Computed values

ordered Nb2CSe0.5S0.5Te in Cm, (100)-plane biaxial strain: +1.5%, cell clamped out of plane
functional: vdW-DF-cx
density of states within about 0.2 eV of the Fermi level: 0.195 states/eV per atom